{"formula": "Ti2CN", "sg": "P-3m1, trigonal", "xc": "PBE", "volume [Å³ per atom]": 10.0}
{"formula": "HfZrO4", "sg": "P-4m2", "xc": "HSE06@PBE", "theoretical widest gap near the Fermi level [eV]": 6.273, "theoretical gap between filled and empty levels [eV]": 6.273}
{"formula": "rock-salt NaCl", "sg": "Fm-3m", "xc": "PBE+D3(BJ)", "theoretical smallest direct gap [eV]": 5.023, "expt.": "band gap 9.0 eV"}
{"formula": "CoCuAl3", "sg": "P3m1, trigonal", "case": "(11-20) surface plane, t_film = 8.1 Å", "xc": "LDA", "density of states within about 0.2 eV of the Fermi level [states/eV per atom]": 0.487}
{"formula": "NbW2V3C3", "sg": "R3, rhombohedral", "xc": "TPSS", "theoretical band gap [eV]": 0.00}
{"formula": "marcasite iron ditelluride", "sg": "Pnnm, orthorhombic", "case": "(010) surface plane, t_film = 9.4 Å", "xc": "LDA", "remark": "doubtful", "density of states within about 0.2 eV of the Fermi level [states/eV per atom]": 0.995}
{"formula": "HfTaNb2C4", "sg": "P4/mmm, tetragonal", "case": "Sn(Ta), 1 in every 4 substituted", "xc": "PBEsol", "substitution energy [eV]": 5.40}
{"formula": "CrFeBr6", "sg": "R3, rhombohedral", "case": "two-dimensional crystal, 1L nanosheet", "xc": "rev-vdW-DF2", "remark": "not the ground state", "ionization potential [eV]": 6.55}